Relaxed structures from a DFT study of RuCl2(CO)2 adsorbed on Al/Ru-terminated RuAl(110)

They can include metastable forms and reference structures, such as a clean host or a free molecule. Learned potentials proposed many of the starting structures, and made any amorphous part.

A slab (Al32C2Cl2O2Ru33), relaxed in rev-vdW-DF2 with the first 32 atoms held:
71
Lattice="10.3674 0 0 -3.4558 9.7744 0 0 0 22.5" pbc="T T F"
Ru 0.864 1.222 6
Al 3.456 1.222 6
Ru 6.048 1.222 6
Al 8.639 1.222 6
Al 0 3.665 6
Ru 2.592 3.665 6
Al 5.184 3.665 6
Ru 7.776 3.665 6
Ru -0.864 6.109 6
Al 1.728 6.109 6
Ru 4.32 6.109 6
Al 6.912 6.109 6
Al -1.728 8.553 6
Ru 0.864 8.553 6
Al 3.456 8.553 6
Ru 6.048 8.553 6
Al 0 0 8.116
Ru 2.592 0 8.116
Al 5.184 0 8.116
Ru 7.776 0 8.116
Ru -0.864 2.444 8.116
Al 1.728 2.444 8.116
Ru 4.32 2.444 8.116
Al 6.912 2.444 8.116
Al -1.728 4.887 8.116
Ru 0.864 4.887 8.116
Al 3.456 4.887 8.116
Ru 6.048 4.887 8.116
Ru -2.592 7.331 8.116
Al 0 7.331 8.116
Ru 2.592 7.331 8.116
Al 5.184 7.331 8.116
Ru 0.869 1.21 10.215
Al 3.434 1.225 10.223
Ru 6.051 1.23 10.189
Al 8.675 1.225 10.223
Al -0.001 3.639 10.233
Ru 2.601 3.676 10.225
Ru 7.782 3.666 10.205
Ru -0.854 6.095 10.218
Al 1.728 6.126 10.225
Ru 4.305 6.108 10.219
Al 6.92 6.118 10.166
Al -1.726 8.549 10.234
Ru 0.86 8.547 10.189
Ru 6.041 8.553 10.208
Al 5.173 3.671 10.252
Al 3.458 8.539 10.252
Al 5.166 0.017 12.174
Al 6.947 2.446 12.21
Al 1.654 2.507 12.29
Ru 0.834 4.934 12.289
Al 3.396 4.927 12.321
Ru 7.754 7.238 12.286
Al 5.199 7.321 12.3
Al -0.032 7.376 12.345
Al -3.409 9.696 12.314
Ru 2.616 0.075 12.387
Ru 9.493 2.339 12.413
Al 8.647 4.823 12.356
Ru 6.022 4.88 12.401
Ru 2.573 7.354 12.422
Ru 4.317 9.706 12.39
Ru 4.289 2.47 12.48
C 5.437 3.612 13.783
C 3.126 9.119 13.931
Ru 6.18 1.257 14.275
Cl 3.76 0.895 14.463
O 2.89 8.059 14.537
Cl 8.442 1.988 14.646
O 5.62 3.337 14.972

A slab (Al32C2Cl2O2Ru33), relaxed in rev-vdW-DF2 with the first 32 atoms held:
71
Lattice="10.3674 0 0 -3.4558 9.7744 0 0 0 22.5" pbc="T T F"
Ru 0.864 1.222 6
Al 3.456 1.222 6
Ru 6.048 1.222 6
Al 8.639 1.222 6
Al 0 3.665 6
Ru 2.592 3.665 6
Al 5.184 3.665 6
Ru 7.776 3.665 6
Ru -0.864 6.109 6
Al 1.728 6.109 6
Ru 4.32 6.109 6
Al 6.912 6.109 6
Al -1.728 8.553 6
Ru 0.864 8.553 6
Al 3.456 8.553 6
Ru 6.048 8.553 6
Al 0 0 8.116
Ru 2.592 0 8.116
Al 5.184 0 8.116
Ru 7.776 0 8.116
Ru -0.864 2.444 8.116
Al 1.728 2.444 8.116
Ru 4.32 2.444 8.116
Al 6.912 2.444 8.116
Al -1.728 4.887 8.116
Ru 0.864 4.887 8.116
Al 3.456 4.887 8.116
Ru 6.048 4.887 8.116
Ru -2.592 7.331 8.116
Al 0 7.331 8.116
Ru 2.592 7.331 8.116
Al 5.184 7.331 8.116
Ru 0.864 1.222 10.211
Al 3.432 1.223 10.232
Ru 6.043 1.225 10.189
Al -0.004 3.661 10.226
Ru 2.593 3.664 10.219
Al 5.174 3.688 10.232
Ru 7.78 3.655 10.185
Ru -0.868 6.112 10.207
Al 1.731 6.114 10.226
Ru 4.319 6.109 10.211
Al 6.907 6.083 10.237
Ru 6.062 8.543 10.205
Al -1.705 8.565 10.237
Ru 0.875 8.552 10.185
Al 8.652 1.191 10.253
Al 3.489 8.551 10.254
Al 6.922 2.444 12.171
Al 1.731 9.765 12.171
Al 1.644 2.497 12.303
Al 8.62 4.836 12.331
Ru 0.817 4.92 12.295
Al 3.378 4.949 12.304
Ru -2.534 7.29 12.287
Al 5.268 7.304 12.278
Al 0.041 7.366 12.33
Al -3.402 9.704 12.278
Ru 2.619 0.058 12.415
Ru 9.474 2.368 12.372
Ru 6.002 4.843 12.415
Ru 2.653 7.383 12.372
Ru 4.213 2.519 12.501
Ru 4.361 9.745 12.63
C 3.974 0.959 13.883
C 5.605 3.264 13.884
Ru 5.947 1.293 14.168
Cl 8.514 1.509 14.492
Cl 3.144 8.576 14.492
O 3.108 0.458 14.615
O 5.79 4.247 14.615

A slab (Al32C2Cl2O2Ru33), relaxed in rev-vdW-DF2 with the first 32 atoms held:
71
Lattice="10.3674 0 0 -3.4558 9.7744 0 0 0 22.5" pbc="T T F"
Ru 0.864 1.222 6
Al 3.456 1.222 6
Ru 6.048 1.222 6
Al 8.639 1.222 6
Al 0 3.665 6
Ru 2.592 3.665 6
Al 5.184 3.665 6
Ru 7.776 3.665 6
Ru -0.864 6.109 6
Al 1.728 6.109 6
Ru 4.32 6.109 6
Al 6.912 6.109 6
Al -1.728 8.553 6
Ru 0.864 8.553 6
Al 3.456 8.553 6
Ru 6.048 8.553 6
Al 0 0 8.116
Ru 2.592 0 8.116
Al 5.184 0 8.116
Ru 7.776 0 8.116
Ru -0.864 2.444 8.116
Al 1.728 2.444 8.116
Ru 4.32 2.444 8.116
Al 6.912 2.444 8.116
Al -1.728 4.887 8.116
Ru 0.864 4.887 8.116
Al 3.456 4.887 8.116
Ru 6.048 4.887 8.116
Ru -2.592 7.331 8.116
Al 0 7.331 8.116
Ru 2.592 7.331 8.116
Al 5.184 7.331 8.116
Ru 0.876 1.221 10.215
Al 3.458 1.222 10.234
Ru 6.063 1.218 10.219
Al 8.663 1.232 10.233
Al 0.008 3.631 10.224
Ru 2.588 3.672 10.209
Al 5.176 3.655 10.166
Ru 7.776 3.66 10.205
Ru -0.872 6.104 10.189
Ru 4.314 6.124 10.219
Al 3.439 8.547 10.224
Ru 6.039 8.541 10.225
Al -1.74 8.573 10.223
Ru 0.866 8.559 10.189
Al 1.74 6.113 10.251
Al 6.901 6.118 10.251
Al 8.647 4.854 12.211
Al -0.026 7.344 12.173
Al 5.126 0.017 12.345
Ru 7.717 0.014 12.289
Al 10.28 0.05 12.29
Al 1.815 2.427 12.315
Ru 4.398 2.498 12.286
Al 3.468 4.878 12.301
Al 5.123 7.375 12.32
Ru -0.771 2.49 12.414
Al 6.972 2.46 12.357
Ru 0.925 4.916 12.39
Ru 6.044 4.917 12.4
Ru 2.56 7.343 12.422
Ru -0.93 9.728 12.388
Ru 7.738 7.353 12.48
C 7.044 5.891 13.783
C 1.08 6.232 13.932
Ru -0.857 5.974 14.275
O 2.001 6.809 14.537
Cl -1.321 8.374 14.462
Cl -0.792 3.599 14.649
O 7.362 5.808 14.973

A slab (Al32C2Cl2O2Ru33), relaxed in rev-vdW-DF2 with the first 32 atoms held:
71
Lattice="10.3674 0 0 -3.4558 9.7744 0 0 0 22.5" pbc="T T F"
Ru 0.864 1.222 6
Al 3.456 1.222 6
Ru 6.048 1.222 6
Al 8.639 1.222 6
Al 0 3.665 6
Ru 2.592 3.665 6
Al 5.184 3.665 6
Ru 7.776 3.665 6
Ru -0.864 6.109 6
Al 1.728 6.109 6
Ru 4.32 6.109 6
Al 6.912 6.109 6
Al -1.728 8.553 6
Ru 0.864 8.553 6
Al 3.456 8.553 6
Ru 6.048 8.553 6
Al 0 0 8.116
Ru 2.592 0 8.116
Al 5.184 0 8.116
Ru 7.776 0 8.116
Ru -0.864 2.444 8.116
Al 1.728 2.444 8.116
Ru 4.32 2.444 8.116
Al 6.912 2.444 8.116
Al -1.728 4.887 8.116
Ru 0.864 4.887 8.116
Al 3.456 4.887 8.116
Ru 6.048 4.887 8.116
Ru -2.592 7.331 8.116
Al 0 7.331 8.116
Ru 2.592 7.331 8.116
Al 5.184 7.331 8.116
Ru 0.866 1.229 10.216
Al 3.46 1.222 10.23
Ru 6.035 1.221 10.185
Al 0.013 3.652 10.24
Ru 2.602 3.654 10.235
Al 5.172 3.676 10.25
Ru 7.783 3.668 10.181
Ru -0.866 6.122 10.208
Al 1.729 6.1 10.195
Ru 4.317 6.112 10.21
Al 6.908 6.131 10.218
Al -1.737 8.549 10.231
Ru 0.868 8.549 10.224
Ru 6.043 8.547 10.207
Al 3.467 8.57 10.222
Al 8.648 1.201 10.253
Al 6.915 2.431 12.163
Al -1.68 4.868 12.216
Al 1.73 2.41 12.336
Al 3.422 4.944 12.32
Al 5.113 7.35 12.302
Ru 2.546 7.366 12.27
Al -3.386 9.711 12.277
Ru -0.826 9.758 12.296
Al 5.205 0.029 12.351
Ru 7.799 0.015 12.415
Ru 9.463 2.363 12.399
Ru 4.337 2.46 12.413
Ru 0.865 4.832 12.449
Ru 5.992 4.875 12.392
Al -0.039 7.294 12.37
Ru 7.693 7.27 12.396
C 5.851 3.533 13.907
C 0.197 4.55 14.157
Ru 7.765 3.837 14.279
Cl 8.414 1.51 14.441
O 4.942 2.957 14.534
Cl 7.601 6.201 14.633
O -0.338 4.289 15.186

A slab (Al32C2Cl2O2Ru33), relaxed in rev-vdW-DF2 with the first 32 atoms held:
71
Lattice="10.3674 0 0 -3.4558 9.7744 0 0 0 22.5" pbc="T T F"
Ru 0.864 1.222 6
Al 3.456 1.222 6
Ru 6.048 1.222 6
Al 8.639 1.222 6
Al 0 3.665 6
Ru 2.592 3.665 6
Al 5.184 3.665 6
Ru 7.776 3.665 6
Ru -0.864 6.109 6
Al 1.728 6.109 6
Ru 4.32 6.109 6
Al 6.912 6.109 6
Al -1.728 8.553 6
Ru 0.864 8.553 6
Al 3.456 8.553 6
Ru 6.048 8.553 6
Al 0 0 8.116
Ru 2.592 0 8.116
Al 5.184 0 8.116
Ru 7.776 0 8.116
Ru -0.864 2.444 8.116
Al 1.728 2.444 8.116
Ru 4.32 2.444 8.116
Al 6.912 2.444 8.116
Al -1.728 4.887 8.116
Ru 0.864 4.887 8.116
Al 3.456 4.887 8.116
Ru 6.048 4.887 8.116
Ru -2.592 7.331 8.116
Al 0 7.331 8.116
Ru 2.592 7.331 8.116
Al 5.184 7.331 8.116
Ru 0.868 1.219 10.189
Al 3.48 1.22 10.232
Ru 6.048 1.222 10.211
Ru 2.581 3.666 10.185
Al 5.161 3.653 10.238
Ru 7.762 3.676 10.206
Ru -0.864 6.109 10.211
Al 1.725 6.104 10.226
Ru 4.323 6.107 10.207
Al 6.916 6.135 10.238
Al -1.718 8.53 10.232
Ru 0.863 8.553 10.219
Al 3.46 8.558 10.226
Ru 6.043 8.563 10.185
Al 8.626 1.252 10.253
Al -0.033 3.668 10.253
Al 10.357 0 12.17
Al 1.725 2.453 12.17
Al 6.857 2.514 12.279
Al 3.416 4.851 12.33
Ru 5.991 4.929 12.287
Al 8.556 4.915 12.278
Al 0.078 7.269 12.304
Ru 2.639 7.297 12.295
Al 5.203 7.382 12.33
Al 1.813 9.721 12.305
Ru 7.805 0.077 12.372
Ru 4.292 2.385 12.415
Ru 0.803 4.835 12.373
Ru -2.547 7.376 12.415
Ru -0.757 9.698 12.502
Ru 9.46 2.474 12.632
C 2.938 1.485 13.883
C -2.149 8.954 13.883
Ru 0.965 1.151 14.167
Cl 8.768 0.934 14.493
Cl 0.309 3.644 14.492
O 3.804 1.987 14.614
O -2.336 7.972 14.615
